r²SCAN gives a neutral missing Zr atom in Zr5Sn3O (zirconium tin oxide) [P6_3/mcm] (4d (1/3, 2/3, z) with z = 0, Zr-rich chemical potentials) an unrelaxed defect formation energy of 2.30 eV and a change in total magnetic moment of 0.0 Bohr magnetons.